Calculated properties

At the HISS level, the (010) BaCs$_{2}$I$_{4}$ surface (No. 12) (12.7 Å thick layer) shows an ionization potential of 6.33 eV.
According to WC, a thin film exposing the (10-11) face of Zr$_{2}$Mg (thickness ≈ 14 Å, In substituted for the outermost Mg) has a density of states within about 0.2 eV of the Fermi level of 1.061 states/eV per atom.
At the PET-OMat-S (machine-learned potential) level, Al$_{2}$CuSe$_{4}$ (No. 121) shows a bulk modulus of 34 GPa.
According to PET-MAD-S 1.6 (machine-learned potential), RhTi$_{5}$Sb$_{2}$ (No. 140) has an energy of formation of -0.59 eV per atom.
At the HSE06 level, the (010) surface of Fe4Co4PtNi (Amm2) (7.2 Å film) (remark: doubtful: it includes the strain energy of another functional's geometry) shows a surface energy of 1.86 J/m².
At the optPBE-vdW level, the (001) Ca$_{8}$PN$_{4}$ surface (No. 216) (15.7 Å thick layer) shows a work function of 2.42 eV.
At the r2SCAN level, the (110) Al$_{5}$Cu$_{2}$Ni$_{2}$Ru surface (No. 123) (6.3 Å thick layer) shows a work function of 4.75 eV.
At the HSE06 level, the (100) Ag$_{2}$Au$_{4}$Pd$_{5}$ surface (No. 2) (4.8 Å thick layer) (remark: doubtful: it includes the strain energy of another functional's geometry) shows a surface energy of 1.46 J/m².